DFT results

r2SCAN+rVV10 predicts that amorphous Ge17In12Ag5Te66 (remark: a learned potential made the glass) has a dens. of 5.808 g/cm^3, a modulus of elasticity of 25.2 GPa, an average coordination number of 3.09, a mean nearest-neighbour bond distance of 2.803 Å and a formation energy relative to the pure elements of -0.0485 eV/atom.
r2SCAN+rVV10 predicts that (Al₂O₃)₀.₃₆₁(TiO₂)₀.₆₃₉ glass (remark: a learned potential made the glass) has a dens. of 3.532 g/cm^3, a modulus of elasticity of 137 GPa, an average cation coordination number of 5.09, a mean nearest-neighbour bond distance of 1.879 Å and a formation energy relative to the pure elements of -3.25 eV/atom.